{"compound": "hafnium diboride", "system": "(10-11) surface slab, ~15 Å thick, outermost Hf replaced by Ti", "method": "GGA-PBEsol", "⟨dNN⟩ [Å]": 1.999, "thickness between the outermost atoms [Å]": 13.19, "nearest-neighbor distance between a substituted site and the rest of the film [Å]": 2.336}
{"compound": "Li2CuSn2", "system": "(001) surface slab, ~10 Å thick, outermost Li replaced by Ag", "method": "GGA-PBEsol", "⟨dNN⟩ [Å]": 2.624, "thickness between the outermost atoms [Å]": 7.810, "nearest-neighbor distance between a substituted site and the rest of the film [Å]": 2.653}
{"compound": "tetragonal AgCd2AlO4(100)", "space_group": "I-42m", "system": "7.6 Å thick", "method": "HSE", "⟨dNN⟩ [Å]": 1.900, "distance between the top and bottom atomic planes of the slab [Å]": 7.072, "minimum distance between any two atoms [Å]": 1.725}
{"compound": "LaPtAs", "system": "(110) surface slab, thickness: approx. 7 Å, indexing: ordered cell, substitution: Gd for outermost La", "method": "GGA-PBEsol", "⟨dNN⟩ [Å]": 2.622, "thickness between the outermost atoms [Å]": 6.214, "nearest-neighbor distance between a substituted site and the rest of the film [Å]": 2.873}
{"compound": "cubic ScRhPtZn(110)", "space_group": "F-43m", "system": "4.4 Å thick", "method": "r²SCAN", "⟨dNN⟩ [Å]": 2.600, "distance between the top and bottom atomic planes of the slab [Å]": 2.538, "minimum distance between any two atoms [Å]": 2.570}
{"compound": "monoclinic Sr2Ag2ZrS5(010)", "space_group": "C2/m", "system": "5.8 Å thick", "method": "HSE", "⟨dNN⟩ [Å]": 2.518, "distance between the top and bottom atomic planes of the slab [Å]": 5.086, "minimum distance between any two atoms [Å]": 2.351}
{"compound": "monoclinic ScCuSSe(001)", "space_group": "C2/m", "system": "11.7 Å thick", "method": "HSE", "⟨dNN⟩ [Å]": 2.423, "distance between the top and bottom atomic planes of the slab [Å]": 9.662, "minimum distance between any two atoms [Å]": 2.356}
{"compound": "monoclinic InGaSSe", "space_group": "Cm", "system": "2D sheet, 2 layers thick", "method": "r²SCAN+D3(BJ)", "⟨dNN⟩ [Å]": 2.424, "thickness between the outermost atoms [Å]": 7.998, "mean interlayer spacing ⟨d⟩ [Å]": 4.913}
{"compound": "TiNi2Si3", "space_group": "I4/mmm", "system": "(101) surface, 3.7 Å film", "method": "r²SCAN", "⟨dNN⟩ [Å]": 2.274, "distance between the top and bottom atomic planes of the slab [Å]": 3.443, "minimum distance between any two atoms [Å]": 2.228}
{"compound": "VPdS2", "space_group": "P-6m2", "system": "(11-20) surface, 4.6 Å film", "method": "r²SCAN", "⟨dNN⟩ [Å]": 2.257, "distance between the top and bottom atomic planes of the slab [Å]": 3.415, "minimum distance between any two atoms [Å]": 2.230}
{"compound": "orthorhombic HfTi2SiO8(010)", "space_group": "Imm2", "system": "9.7 Å thick", "method": "HSE", "⟨dNN⟩ [Å]": 1.835, "distance between the top and bottom atomic planes of the slab [Å]": 8.898, "minimum distance between any two atoms [Å]": 1.732}
{"compound": "rhombohedral Co3Pd3Ni(11-20)", "space_group": "R3m", "system": "3.9 Å thick", "method": "GGA-PBEsol", "⟨dNN⟩ [Å]": 2.394, "distance between the top and bottom atomic planes of the slab [Å]": 2.734, "minimum distance between any two atoms [Å]": 2.181}
{"compound": "hexagonal SnZnSeTe", "space_group": "P63mc", "system": "2D sheet, thickness 1 layer", "method": "r²SCAN+rVV10", "⟨dNN⟩ [Å]": 2.640, "thickness between the outermost atoms [Å]": 5.015, "cell parameter a [Å]": 4.074}
{"compound": "MgYAuCu", "system": "(110) film, about 7 Å thick, with Ag for the outermost Au", "method": "GGA-PBEsol", "⟨dNN⟩ [Å]": 2.814, "thickness between the outermost atoms [Å]": 4.827, "nearest-neighbor distance between a substituted site and the rest of the film [Å]": 2.862}
{"compound": "triclinic Sn2S3Se", "space_group": "P-1", "system": "2D sheet, 2 layers thick", "method": "HSE06+D3", "⟨dNN⟩ [Å]": 2.581, "thickness between the outermost atoms [Å]": 9.515, "mean interlayer spacing ⟨d⟩ [Å]": 6.302}
{"compound": "MgHfAs2", "system": "(11-20) surface slab, thickness: approx. 8 Å, indexing: ordered cell, substitution: Sb for outermost As", "method": "GGA-PBEsol", "⟨dNN⟩ [Å]": 2.679, "thickness between the outermost atoms [Å]": 6.955, "nearest-neighbor distance between a substituted site and the rest of the film [Å]": 2.796}
{"compound": "tetragonal LaRhPdSbAs(100)", "space_group": "P4/nmm", "system": "13.4 Å thick", "method": "r²SCAN", "⟨dNN⟩ [Å]": 2.665, "distance between the top and bottom atomic planes of the slab [Å]": 11.72, "minimum distance between any two atoms [Å]": 2.374}
{"compound": "Sc4NbCo5", "space_group": "P4/mmm", "system": "(110) surface, 8.7 Å film", "method": "r²SCAN", "⟨dNN⟩ [Å]": 2.596, "distance between the top and bottom atomic planes of the slab [Å]": 6.805, "minimum distance between any two atoms [Å]": 2.409}
{"compound": "orthorhombic In2SeS", "space_group": "Imm2", "system": "2D sheet, 2 layers thick", "method": "r²SCAN+D3(BJ)", "⟨dNN⟩ [Å]": 2.554, "thickness between the outermost atoms [Å]": 13.78, "mean interlayer spacing ⟨d⟩ [Å]": 8.366}
{"compound": "sodium antimony disulfide", "system": "(001) surface slab, ~11 Å thick, outermost Na replaced by Li", "method": "GGA-PBEsol", "⟨dNN⟩ [Å]": 2.514, "thickness between the outermost atoms [Å]": 8.618, "nearest-neighbor distance between a substituted site and the rest of the film [Å]": 2.532}
{"compound": "ZrRhGa", "space_group": "P-62m", "system": "(10-10) surface, 6.2 Å film", "method": "r²SCAN", "⟨dNN⟩ [Å]": 2.610, "distance between the top and bottom atomic planes of the slab [Å]": 4.538, "minimum distance between any two atoms [Å]": 2.526}
{"compound": "cubic TiAl12(001)", "space_group": "Im-3", "system": "7.6 Å thick", "method": "r²SCAN", "⟨dNN⟩ [Å]": 2.694, "distance between the top and bottom atomic planes of the slab [Å]": 6.255, "minimum distance between any two atoms [Å]": 2.633}
{"compound": "monoclinic Hf3TiS2Se6", "space_group": "C2/m", "system": "2D sheet, thickness 1 layer", "method": "HSE06+D3", "⟨dNN⟩ [Å]": 2.568, "thickness between the outermost atoms [Å]": 3.265, "cell parameter a [Å]": 3.668, "b lattice parameter [Å]": 12.67}
{"compound": "Y3PtIn3Sn2", "system": "(10-10) surface slab, thickness: approx. 13 Å, indexing: ordered cell, substitution: Si for outermost Sn", "method": "GGA-PBEsol", "⟨dNN⟩ [Å]": 2.837, "thickness between the outermost atoms [Å]": 11.09, "nearest-neighbor distance between a substituted site and the rest of the film [Å]": 2.699}